First-principles data

[RPBE] Ru-decorated Σ9 (114)[1-10] symmetric tilt grain boundary in bcc W, GB solute coverage = 1.17 atoms nm⁻² (remark: the same calculation in r2SCAN missed its lab check): min. E_seg, E(most stable segregation site) − E(most stable site in bulk W) = -1.37 eV
[RPBE//r2SCAN+rVV10] AgCl (100), reaction Ag* + Cl* + DME(g) → Ag vacancy + AgCl(DME)(g) (DME = 1,2-dimethoxyethane) at a top Ag atom (originally bonded to 4 Cl), lateral cell area of 1.81 nm² (remark: not checked against measurements; the whole slab distorted, so it may not be the real surface): overall reaction energy, normalised to the number of atoms removed = 0.38 eV
[PBEsol + harmonic transition-state theory on rescaled r2SCAN geometries and vibrations] rhodium aluminide (RhAl) (Pm-3m, No. 221), Br diffusing interstitially, p(Br2) = 1 bar, dilute-solution approximation, compound formation neglected (remark: not checked against measurements; the small cell strains the interstitial, raising its energy; the small cell strains the saddle, raising its energy): base-10 logarithm of the permeability in atoms per meter per second at 100 °C = -110.5, base-10 logarithm of the permeability in atoms per meter per second at 400 °C = -53.5, base-10 logarithm of the permeability in atoms per meter per second at 800 °C = -27.0
[r2SCAN+rVV10//rev-vdW-DF2] CO adsorbed on Si-terminated NiSi2(111) precovered with 15.6 Si per nm², 1.15 nm² cell (remark: the same calculation in rev-vdW-DF2 missed its lab check on clean surfaces): ΔE_ads (negative for stable adsorption) = -0.12 eV
[HISS + transition-state theory with r2SCAN prefactors] hydrogen interstitial (H_i) in amorphous In-Zn oxide with In:Zn = 2:1, simulation cell of 168 atoms, sample ID 4 (remark: a learned potential made the glass; the activation energy is too high, to judge by measurements): log10 of the defect diffusion coefficient in cm²/s for charge state +1 at 100 °C = -17.5, log10 of the defect diffusion coefficient in cm²/s for charge state +1 at 200 °C = -14.3, log10 of the defect diffusion coefficient in cm²/s for charge state +1 at 300 °C = -12.3, log10 of the defect diffusion coefficient in cm²/s for charge state +1 at 400 °C = -10.9
[r2SCAN+rVV10] (2×1) Ge(100) with one fluorine atom chemisorbed on each atom of the surface dimers, etch step (*Ge)2(*GeF)GeF + Br2(g) → (*Ge)2GeBrF + *GeBrF (Br2 breaking the Ge-Ge dimer bond), periodic slab with a lateral area of 1.28 nm² (remark: a state is metallic, and so sensitive to the k-mesh; its electronic state is in doubt; so low a frequency is only rough): transition-state imaginary frequency ν‡ (lower limit) = 144 cm⁻¹
[ωB97M-V/SMD//B3LYP-D4] cleavage of the Si–N bond of the silicon nitride cluster model SiF3-NHSi(NH2)3 by HF in aqueous solution, 3 added explicit waters, c(etchant) = 1 mol/L, along the associative path (remark: this method missed its lab check; another path, with a much lower barrier, may be taken instead; ωB97M-V's Si-N barriers are far below those from measured etch rates): free energy of activation ΔG_act (25 °C, max. rise from reactants or any prior minimum) = 49.6 kJ mol⁻¹, base-10 logarithm of the per-bond Eyring rate in s⁻¹ at 25 °C and an etchant concentration of 1 mol L⁻¹ = 4.1
[r2SCAN+rVV10] bare p(2x2) Si(100) slab with buckled Si–Si dimers, band of the rock of CH3 bonded to N (mixed with the bend of CH bonded to two C and Hf; antisymmetric N-C stretch of CH3 bonded to N; the 2nd highest in wavenumber of 3 such; 8 modes per cell) at the reacting site after the step HfCp(NMe2)3 → Hf(C5H5)(NMe2)2* + NMe2*, lateral cell size 1.2 nm² (remark: the product may have lower forms): harmonic band position averaged over modes with intensities as weights = 1125 cm⁻¹, harmonic vibrational frequency upon H-to-D isotopic substitution = 987 cm⁻¹
[r2SCAN+rVV10] 4-atom palladium cluster on the (111) surface of iridium, lowest-energy geometry found, no chemical reaction with the support (remark: this method missed its lab check; this method wrongly makes the bulk metal magnetic): formation energy per atom with respect to bulk metal = 0.20 eV
[PBEsol on rescaled r2SCAN geometries] gold dialuminide (AuAl2) (Fm-3m, No. 225), V_Au–S complex (remark: not checked against measurements; the lowest interstitial has a host atom off its site, which may take a high barrier to reach; in the undisturbed crystal it would dissolve less, bind to vacancies more strongly and perhaps move faster): log10 of the vacancy-to-host-atom ratio at which half of the sulfur is trapped at 100 °C = -42.4, log10 of the vacancy-to-host-atom ratio at which half of the sulfur is trapped at 400 °C = -23.8, log10 of the vacancy-to-host-atom ratio at which half of the sulfur is trapped at 800 °C = -15.2
[HSE06 on r2SCAN geometries] amorphous indium-gallium oxide (1:5 In:Ga), O atom (bonded to 3 Ga; 2.84 Å from the defect) at an O vacancy (charge +2; the missing O was bonded to 3 Ga; nearest metals Ga at 2.0 Å, Ga at 2.0 Å, Ga at 2.3 Å, Ga at 2.8 Å and Ga at 3.0 Å) (remark: such values missed their lab check; a learned potential made the glass): electric quadrupole coupling constant C_Q of the O-17 nucleus = 5.94 MHz
[r2SCAN-D4/SMD//B3LYP-D4] aqueous reaction C2H8O2Si2 (SMILES C[Si]1(C)O[SiH2]O1) + H2O → Si(OH)(CH3)2(OSiH2OH), undissociated species, c = 1 mol/L, pure H2O as implicit solvent only (remark: checked against only a few measurements): free-energy change ΔG from reactants to products at 25 °C = -82.1 kJ mol⁻¹
[detailed balance with unit sticking on r2SCAN+rVV10//rev-vdW-DF2] AlHCl2 adsorbed on Al/Cu-terminated η2-CuAl(001) (axes b < c < a) (remark: the same calculation in rev-vdW-DF2 missed its lab check on binding energies): log₁₀ of the desorption rate coefficient in s⁻¹ at 200 °C = -6.0, log₁₀ of the desorption rate coefficient in s⁻¹ at 300 °C = -2.1, log₁₀ of the desorption rate coefficient in s⁻¹ at 400 °C = 0.7
[RPBE] Ga monomer on Au(100) (remark: the same calculation in r2SCAN+rVV10 missed its lab check on metal adatoms): energy change on adsorbing an isolated atom on the surface (negative if bound) = -2.900 eV
[harmonic transition-state theory on rev-vdW-DF2] the reaction MoOCl4* + SiI3* → MoOCl3* + SiClI3* on Mo/Si-terminated tetragonal MoSi2(110) (remark: this method missed its lab check on barriers; close to its periodic image, so may depend on the cell's size): lg(k_f/s⁻¹) at 200 °C, site-normalised, unit coverages = 1.2, lg(k_f/s⁻¹) at 300 °C, site-normalised, unit coverages = 3.0, lg(k_f/s⁻¹) at 400 °C, site-normalised, unit coverages = 4.3, log10 k_b (s⁻¹ per site, unit coverages) at 300 °C = 1.2
[HSE06] monoclinic hafnium(IV) oxide, Nb_{Hf}-Al_{Hf}, charge +1, spin 1/2, about C1 symmetry, nucleus: O with 3 Hf at 2.03 to 2.16 Å, 2.94 Å from the atom with the most spin (remark: a lower, rearranged state exists): oxygen-17 hyperfine interaction tensor eigenvalue closest to zero = 0.36 MHz, oxygen-17 hyperfine interaction tensor eigenvalue with the middle absolute value = 0.60 MHz, oxygen-17 hyperfine interaction tensor eigenvalue farthest from zero = -11.2 MHz, core spin-polarisation contribution to A_iso(¹⁷O) = 3.11 MHz